Computed values

We ran PBEsol + Landauer transport on P at the Σ5 (210)[001] symmetric tilt grain boundary of Cu (fcc) (substitutional at Cu site, 3.5 solute atoms/nm²) (remark: the same calculation in r2SCAN missed its lab check on pure metals' clean boundaries; the solute changed the boundary's structure; may not be converged) and found that its specific resistance added to the clean boundary's is 0.385 fΩ m², its specific resistance is 0.524 fΩ m², its mean electron reflection probability is 37.8 % and its Landauer conductance per area is 0.7211 ×10¹⁵ S/m².
When F at the asymmetric 52.2° grain boundary (3 -4 0)/(2 -11 10) (Σ75) in bcc Mo (lowest arrangement found, 2.69 solute atoms per nm²) is calculated with PBEsol + Landauer transport (remark: the same calculation in r2SCAN missed its lab check on pure metals' clean boundaries; the solute changed the boundary's structure; a lower structure may exist), the specific resistance added to the clean boundary's is 0.134 fΩ m², the specific resistance is 1.04 fΩ m², the mean electron reflection probability (incident from the (3 -4 0) grain) is 56.2 %, the mean electron reflection probability (incident from the (2 -11 10) grain) is 55.5 % and the Landauer conductance per area is 0.5370 ×10¹⁵ S/m².
When Ti substituting for Ru at the Σ3 (111)[1-10] symmetric tilt grain boundary in CsCl-type RuAl (solute coverage of 6.49 nm⁻²) is calculated with r²SCAN + Landauer transport (remark: this method missed its lab check on pure metals' clean boundaries; may not be converged), the specific resistance added to the clean boundary's is 3.64 fΩ m², the specific resistance is 5.14 fΩ m², the mean electron reflection probability is 87.7 % and the Landauer conductance per area is 0.1707 ×10¹⁵ S/m².
When B at the Σ5 (001) twist grain boundary in fcc Rh (interstitial, 1.38 solute atoms per nm²) is calculated with PBEsol + Landauer transport (remark: the same calculation in r2SCAN missed its lab check on pure metals' clean boundaries; the solute changed the boundary's structure; may not be converged), the specific resistance added to the clean boundary's is -0.010 fΩ m², the specific resistance is 0.411 fΩ m², the mean electron reflection probability is 49.3 % and the Landauer conductance per area is 1.199 ×10¹⁵ S/m².
When the asymmetric Σ27 35.4° (1 -4 1)/(-11 -4 5) GB in CsCl-type NiAl with Ni on Al sites (antisites at 7.66 at./nm² in the lowest-energy distribution found) is calculated with r²SCAN + Landauer transport (remark: this method missed its lab check on pure metals' clean boundaries; includes any change in the boundary's own structure; may depend on the cell's size), the specific resistance added to the clean boundary's is 0.245 fΩ m².
When F solute at the (10-12)[1-210] STGB in hcp Ru (substitutional at Ru site, 5.84 solute atoms/nm²) is calculated with PBEsol + Landauer transport (remark: the same calculation in r2SCAN missed its lab check on pure metals' clean boundaries; the solute changed the boundary's structure), the specific resistance added to the clean boundary's is 0.158 fΩ m², the specific resistance is 0.701 fΩ m², the mean electron reflection probability is 54.8 % and the Landauer conductance per area is 0.7825 ×10¹⁵ S/m².